- ordered MoSe₁.₅Te₀.₅ (space group P3m1, No. 156), Zr_Mo center (next to 3 Se and 3 Te), substituted fraction x = 1/8: rev-vdW-DF2 lattice constant a 3.394 Å, c 13.24 Å, avg. dopant–NN distance (6 neighbors) 2.733 Å, relative change in volume per atom 1.805 %
- Ba₂La₄Sb₃O₂ (space group I4/mmm, No. 139): DFT (r2SCAN) lattice constant a 4.974 Å, c 27.32 Å
- Hf₄PdGa intermetallic (space group P4/mcc, No. 124), Ag_Pd center, substituted fraction x = 1/4: DFT (r2SCAN) lattice constant a 6.672 Å, c 5.309 Å, avg. dopant–NN distance (10 neighbors) 2.833 Å, relative change in volume per atom 0.607 %
- Mg₃Cd₃S₂Te₄ (space group P1, No. 1), Cl_S center (next to 2 Cd and 2 Mg), substituted fraction x = 1/6: DFT (r2SCAN) lattice constant a 4.530 Å, unit cell dimension b 8.896 Å, c 9.709 Å, avg. dopant–NN distance (4 neighbors) 2.783 Å, relative change in volume per atom 1.200 %